First-principles data

r2SCAN run on orthorhombic lanthanum palladium silicide (LaPdSi2) (Cmcm) finished: volume = 19.7 Å3/atom